Simulation summary

We ran DFT (r2SCAN) on monoclinic IrPt₂TeSe₅ (P2/m, No. 10) (remark: without scattering by electrons) and found that its κ_L along a at 300 K (BTE, r2SCAN) is 16.92 W/m-K, its r2SCAN lattice thermal conductivity κ_L in the b direction at 300 K from the phonon Boltzmann equation is 38.17 W/m-K, its c-axis lattice thermal conductivity at 300 K from the Boltzmann transport equation with r2SCAN is 4.38 W/m-K, its isotopically pure average lattice thermal conductivity at 300 K (r2SCAN, BTE) is 20.14 W/m-K and its lattice thermal conductivity along the most conductive direction at 300 K (BTE, r2SCAN) is 38.17 W/m-K.